## alpha-germanium, O–F complex (O_{i}–F_{i}), at the measured lattice, charge +1
r²SCAN results
remark: such values missed their lab check; one k-point can split like atoms by about 0.3 eV
mean initial-state Ge 2p binding energy shift of 3 atoms at 4.1 Å from the defect centre, relative to the pristine crystal: 0.28 eV
initial-state Ge 2p core-level binding energy shift relative to the pristine crystal, averaged over 2 atoms at 4.2 Å from the defect center (lower value of 2 inequivalent site types at that distance): 0.05 eV
initial-state ΔE_B(Ge 2p) w.r.t. perfect crystal (one atom at r = 4.2 Å from defect center, higher-valued of 2 site types at this r): 0.27 eV
mean initial-state Ge 2p binding energy shift of 2 atoms at 4.4 Å from the defect centre, relative to the pristine crystal: 0.24 eV

## isolated neutral Rb–Xe diatomic system, lowest electronic state found
scalar-relativistic r²SCAN results
HOMO energy at 0.3 Å: -3.75 eV
HOMO energy at 0.35 Å: -2.85 eV
HOMO energy at 0.4 Å: -3.11 eV
HOMO energy at 0.45 Å: -3.86 eV
HOMO energy at 0.5 Å: -4.42 eV
HOMO energy at 0.6 Å: -4.34 eV